Simulation summary

At the PBEsol level, a (001) surface slab of B1 Fe1 (~7 Å thick) shows a net magnetic moment of 0.67 μB per atom.